Calculated properties

Formula & Symmetry & System & Functional & Result \\
\hline
CuIn & P-1, No. 2 & constrained to the AuIn lattice & r²SCAN & density of states within about 0.2 eV of the Fermi level 0.330 states/eV per atom; mean Fermi velocity 10.09 10⁵ m/s \\
ordered Hf0.5Zr0.5Co2 & F-43m, No. 216 & - & LDA & density of states within about 0.2 eV of the Fermi level 1.303 states/eV per atom \\